Within DFT-r2SCAN, rhombohedral BaPdCuAl (R3m) is found to have a shear modulus of 20.8 GPa, a Young's modulus of 55.7 GPa, a Poisson ratio of 0.34, a density of 5.87 g/cm³, a hydrostatic bulk modulus of 55.9 GPa and a universal anisotropy index of 1.7.

Within r²SCAN+rVV10, rhombohedral TlYTe2 (R-3m) is found to have a shear modulus of 21.9 GPa, a Young's modulus of 54.6 GPa, a Poisson ratio of 0.25, a density of 6.68 g/cm³, a hydrostatic bulk modulus of 36.1 GPa and a universal anisotropy index of 1.4. When it is measured, the density is 6.49 g/cm³ (α-NaFeO2 type, X-ray density).